PBEsol predicts that a (110)-oriented Mg3La4Y surface (P4/mmm, #123) (film thickness 13.6 Å) has a work function of 3.13 eV.

PBEsol gives the (10-10) surface of Y3NiIn2Ga3 (P-62m) (18.4 Å film) a surface energy of 1.04 J/m².

r²SCAN+rVV10 predicts that ordered Sn0.5Ge0.5Se0.125S0.375Te0.5 (Cm, #8) has a calculated band gap of 0.62 eV.

PBEsol predicts that a (100)-oriented Cu2GaAsSe4 surface (I-42m, #121) (film thickness 8.5 Å) has a work function of 4.62 eV.

SevenNet-0 (machine-learned potential) gives TiVO4 (Pmc2_1, #26) (remark: without LO-TO splitting) a highest zone-center phonon frequency of 915 cm⁻¹.

PBEsol predicts that a (110)-oriented Sr2Si surface (Pnma, #62) (film thickness 4.3 Å) has a mean distance to the nearest neighbour of 3.094 Å, a distance between the film's outermost nuclei of 3.545 Å and a shortest distance between two atoms of 3.026 Å.

AM05 gives a (11-20)-oriented NiPtO3 surface (R-3, #148) (film thickness 5.1 Å) (remark: not the ground state; doubtful) a work function of 6.45 eV.

PBE0 predicts that ordered K2PtTe1.5Se0.5 (Cm, #8) has a calculated band gap of 2.35 eV.

MGGAC predicts that Al substituting for Sn in La5Ir2Sn (Fmmm) (1 in 4) has a density of states within about 0.4 eV of the Fermi level of 0.943 states/eV per atom.

PET-MAD-S 1.6 (machine-learned potential) gives an Al dopant on an As site in SrIr2As2 (I4/mmm, #139) (site fraction 1/10) a substitution energy of -0.53 eV.

MACE-MPA-0 (machine-learned potential) gives a neutral Ta-site vacancy (site 2 of 3) in Ta3Mo3C4 (P4mm, #99) (40 atoms per supercell, pure elements as reference) a formation energy of 4.20 eV.

PBEsol gives a Mg dopant on an In site in PtIn2 (Fm-3m, #225) (site fraction 1/16) a density of states within about 0.4 eV of the Fermi level of 0.404 states/eV per atom.